Simulation summary

## ordered Mg0.5Zn0.5Sb (P4/nmm)
r2SCAN+rVV10 results
density: 4.29 g/cm³
energy above competing phases: 187 meV/atom
cohesive energy: 2.32 eV/atom
states at Fermi level: 0.14 per eV per atom

## Fe2Ru3Ga (P4/mmm)
r2SCAN meta-GGA results
density: 10.18 g/cm³
energy above competing phases: 49 meV/atom
cohesive energy: 5.28 eV/atom
states at Fermi level: 0.75 per eV per atom

## strontium calcium silicide SrCa4Si2 (Pbam)
r2SCAN meta-GGA results
density: 2.26 g/cm³
energy above competing phases: 166 meV/atom
cohesive energy: 3.08 eV/atom
states at Fermi level: 0.15 per eV per atom

## Na4Mn2Sc3RhO10 (P-3m1)
r2SCAN meta-GGA results
density: 4.37 g/cm³
energy above competing phases: 79 meV/atom
cohesive energy: 5.36 eV/atom
states at Fermi level: 0.14 per eV per atom

## Hf6O12(O2) (P-1)
r2SCAN+rVV10 results
density: 8.95 g/cm³
energy above competing phases: 68 meV/atom
cohesive energy: 7.42 eV/atom

## SrIn2ZrN4 (P3121)
r2SCAN meta-GGA results
density: 5.85 g/cm³
energy above competing phases: 113 meV/atom
cohesive energy: 4.65 eV/atom

## Ti2AuGa intermetallic (P4/mmm)
r2SCAN meta-GGA results
density: 9.25 g/cm³
energy above competing phases: -9 meV/atom
cohesive energy: 4.42 eV/atom
states at Fermi level: 0.49 per eV per atom

## Rb2C2 (P-62m)
r2SCAN meta-GGA results
density: 2.95 g/cm³
cohesive energy: 3.99 eV/atom

## GeHfO6Zn2 (P21/c)
r2SCAN+rVV10 results
density: 6.61 g/cm³
energy above competing phases: 59 meV/atom
cohesive energy: 5.49 eV/atom

## barium calcium ruthenium antimonide Ba2CaRuSb3 (P21/m)
r2SCAN meta-GGA results
density: 5.40 g/cm³
energy above competing phases: 87 meV/atom
cohesive energy: 3.81 eV/atom
states at Fermi level: 0.27 per eV per atom

## MnMoO4 (P21)
r2SCAN+U results
density: 5.47 g/cm³
lab value: MnMoO4 (monoclinic, C2/m): density = 4.05 g/cm³ (298 K)

## F8SeSi (P-3)
r2SCAN+rVV10 results
density: 3.14 g/cm³
energy above competing phases: -16 meV/atom
cohesive energy: 4.09 eV/atom

## thulium scandium sulfide Tm3ScS6 (C2/m)
r2SCAN meta-GGA results
density: 5.20 g/cm³
energy above competing phases: 9 meV/atom

## Ge2O5Sn (P-3)
r2SCAN+rVV10 results
density: 5.68 g/cm³

## iron copper germanide Fe2CuGe (P4/mmm)
r2SCAN meta-GGA results
density: 8.36 g/cm³
energy above competing phases: 21 meV/atom
cohesive energy: 4.31 eV/atom
states at Fermi level: 0.39 per eV per atom

## iron aluminum boride Fe3Al2B2 (Cmmm)
r2SCAN meta-GGA results
density: 5.77 g/cm³
energy above competing phases: 29 meV/atom
cohesive energy: 5.06 eV/atom
states at Fermi level: 0.34 per eV per atom

## spinel copper cobalt sulfide
r2SCAN meta-GGA results
density: 4.91 g/cm³
energy above competing phases: -41 meV/atom
cohesive energy: 4.11 eV/atom
states at Fermi level: 0.58 per eV per atom
lab value: density = 4.83 g/cm³ (carrollite)

## hafnium molybdenum oxide HfMoO5 (Pbcn)
r2SCAN+rVV10 results
density: 7.22 g/cm³
energy above competing phases: 53 meV/atom
cohesive energy: 6.65 eV/atom

## Sc3ZrN (Cm)
r2SCAN meta-GGA results
density: 4.18 g/cm³
energy above competing phases: 23 meV/atom
cohesive energy: 5.37 eV/atom
states at Fermi level: 0.59 per eV per atom

## Cu4Bi2O (C2/m)
r2SCAN+rVV10 results
density: 9.69 g/cm³
energy above competing phases: 91 meV/atom
cohesive energy: 3.73 eV/atom
states at Fermi level: 0.28 per eV per atom

## Ga3AlO6 (C2/m)
r2SCAN meta-GGA results
density: 5.42 g/cm³
energy above competing phases: 5 meV/atom
cohesive energy: 5.30 eV/atom

## scandium sesquioxide (I4/m), NM calculation
r2SCAN meta-GGA results
density: 2.82 g/cm³
cohesive energy: 6.94 eV/atom
lab value: Sc2O3 (Ia-3): cohesive energy = 7.07 eV per atom (heats of formation); Sc2O3 (cubic, Ia-3): density = 3860 kg/m³, or 3.86 g/cm³

## cobalt metaborate (P1)
r2SCAN+U results
density: 3.74 g/cm³
energy above competing phases: 40 meV/atom

## thorium iron arsenide ThFe2As2 (I4/mmm), NM calculation
r2SCAN meta-GGA results
density: 9.87 g/cm³
cohesive energy: 4.67 eV/atom
states at Fermi level: 0.429 per eV per atom

## LaNi2P4 (I4/mmm)
r2SCAN meta-GGA results
density: 5.42 g/cm³
energy above competing phases: 45 meV/atom
cohesive energy: 4.65 eV/atom
states at Fermi level: 0.24 per eV per atom

## manganese cobalt phosphide Mn2Co12P7 (R-3)
r2SCAN meta-GGA results
density: 7.14 g/cm³
energy above competing phases: 70 meV/atom
cohesive energy: 4.58 eV/atom
states at Fermi level: 0.40 per eV per atom

## hafnium titanium nitride Hf2TiN4 (C2/m)
r2SCAN meta-GGA results
density: 8.39 g/cm³
cohesive energy: 7.03 eV/atom

## Ta4Sn intermetallic (R-3m)
r2SCAN meta-GGA results
density: 15.01 g/cm³
cohesive energy: 7.00 eV/atom
states at Fermi level: 0.742 per eV per atom

## zirconium(IV) oxide (Pa-3)
r2SCAN meta-GGA results
density: 5.83 g/cm³
energy above competing phases: 156 meV/atom
cohesive energy: 7.38 eV/atom
lab value: ZrO2 (phase not stated): density = 5.8 g/cm³ (engineering ceramic), cohesive energy = 7.6 eV per atom

## Ni2·H2O (Cmm2)
r2SCAN+rVV10 results
density: 5.57 g/cm³
energy above competing phases: 52 meV/atom
cohesive energy: 4.06 eV/atom
states at Fermi level: 0.46 per eV per atom

## zirconium tin oxide ZrSnO3 (R-3)
r2SCAN+rVV10 results
density: 4.97 g/cm³
cohesive energy: 6.30 eV/atom

## titanium nickel carbide Ti4Ni2C (Fd-3m)
r2SCAN meta-GGA results
density: 5.83 g/cm³
energy above competing phases: -11 meV/atom
cohesive energy: 5.66 eV/atom
states at Fermi level: 0.87 per eV per atom